bare Cu(111), reaction Ru(chd)(CO)3 → RuC8H7O2* + H* + CO* (in which further bonds part too; Ru(chd)(CO)3 = tricarbonyl(1,3-cyclohexadiene)ruthenium), 0.88 nm² cell / r2SCAN+rVV10 (remark: not checked against measurements; other bonds change too) / ΔE_rxn (separated reactants → adsorbed products): -1.48 eV
SiOCH, modeled as methylated amorphous SiO2 with 2.8 Si-CH3 and 1.4 OH per nm², reaction [C5H9O2]* + Ru(tmm)(CO)3 → [C5H9O2]Ru(tmm)(CO)2* + CO (Ru(tmm)(CO)3 = tricarbonyl(trimethylenemethane)ruthenium) at a full inhibitor layer of pivalic acid (bound by tBuCOOH + OH* → C5H9O2* + H2O; 0.7 per nm²), A = 1.45 nm² per cell / optB88-vdW//r2SCAN+rVV10 (remark: not checked against measurements; one patch of a glass that a learned potential made; the slab may have a lower form) / ΔE_rxn (separated reactants → adsorbed products): 1.12 eV / ΔE_rxn (separated reactants → separated products): 1.13 eV
*CNH2 → *CNH + *H on the Al/Rh-terminated RhAl(110) facet / rev-vdW-DF2 (remark: not checked against measurements) / Δ_rE for separately adsorbed species: -0.09 eV
*C2H4 → *CH2CH + *H on the Co/Si-terminated CoSi(100) facet / r2SCAN+rVV10//rev-vdW-DF2 (remark: not checked against measurements; the slab's lower magnetic state isn't used) / Δ_rE for separately adsorbed species: 0.09 eV
reaction SiOCH(CH2N(CH3)2)(CH3)* → dmap* + Si* on Ni/Si-terminated NiSi(111) precovered with 7.8 O per nm², 1.16 nm² cell, dmap: 1-dimethylamino-2-propoxide / rev-vdW-DF2 (remark: not checked against measurements; the surface itself rearranges; the layer rearranges into a lower form than its reference; the layer has a lower arrangement that the search missed; the search may have missed a lower arrangement of the layer) / Δ_rE for separately adsorbed species: -0.36 eV
the reaction TiCpNCl2* → TiNCl2* + (Cp)* on N/Ti-terminated TiN(100) / RPBE//rev-vdW-DF2 (remark: this method puts whole depositions too far uphill) / Δ_rE for separately adsorbed species: 0.55 eV
OH-terminated amorphous Ta2O5 (4.7 OH nm⁻²), reaction O-H* + HfCl4 → O-HfCl3* + HCl, A = 1.27 nm² per cell / rev-vdW-DF2//r2SCAN+rVV10 (remark: not checked against measurements; one patch of a glass that a learned potential made; the slab has a lower form) / ΔE_rxn (separated reactants → adsorbed products): -1.53 eV
reaction NH* + O* → OH* + N* on Rh(111) / optB88-vdW//rev-vdW-DF2 (remark: not checked against measurements) / Δ_rE for separately adsorbed species: 0.40 eV
reaction WH2Cp2* + H* → WH2(Cp)* + CpH* on W(110) / r2SCAN+rVV10//rev-vdW-DF2 (remark: this method puts whole depositions too far uphill) / Δ_rE for separately adsorbed species: 0.27 eV
chlorine loss from adsorbed SiCl3OCH(CH3)2 (SiCl3OCH(CH3)2* → SiCl2OCH(CH3)2* + Cl*) on the Si/Ti-terminated C54-TiSi2(131) slab with bulk axes a < b < c / optB88-vdW//rev-vdW-DF2 (remark: not checked against measurements) / Δ_rE for separately adsorbed species: -2.36 eV
surface reaction SiICH2CHCH2(a) → CH2CHCH2(a) + SiI(a) on Si-terminated MnP-structured RhSi(011) (axes b < a < c) / optB88-vdW//rev-vdW-DF2 (remark: not checked against measurements) / Δ_rE for separately adsorbed species: 0.28 eV
CH3N* → CH3* + N* on ε-TaN(10-11) (N-terminated) / RPBE//rev-vdW-DF2 (remark: not checked against measurements) / Δ_rE for separately adsorbed species: -0.34 eV
reaction CH2N(C)CHC* → CH2NC* + CHC* on Ni-terminated δ-Ni2Si(100) (axes b < a < c) / r2SCAN+rVV10//rev-vdW-DF2 (remark: not checked against measurements) / Δ_rE for separately adsorbed species: -0.64 eV
amorphous Al2O3, reaction Al-O + HCl → Al-Cl + H-O of one molecule with one Al-O bond, lowest found in a search over such bonds / PBE0-D3(BJ) on r2SCAN+rVV10 geometries (remark: the same calculation in r2SCAN+rVV10 missed its lab check on reaction energies; a learned potential made the glass; the search is unsure in glasses with a metal; the attacked bond doesn't fully break) / reaction energy relative to the gas-phase molecule and the pristine glass (negative = exothermic): -0.59 eV
amorphous Si2N2O, reaction Si-O + HCl → Si-Cl + H-O of one molecule with one Si-O bond, lowest found in a search over such bonds / rev-vdW-DF2 on r2SCAN+rVV10 geometries (remark: the same calculation in r2SCAN+rVV10 missed its lab check on reaction energies; a learned potential made the glass; the attacked bond doesn't fully break) / reaction energy relative to the gas-phase molecule and the pristine glass (negative = exothermic): -0.24 eV
the reaction CH3OH* → CH3* + OH* on Ir(111) precovered with 1.9 (EtCp) per nm², 1.61 nm² cell / rev-vdW-DF2 (remark: not checked against measurements) / Δ_rE for separately adsorbed species: -0.11 eV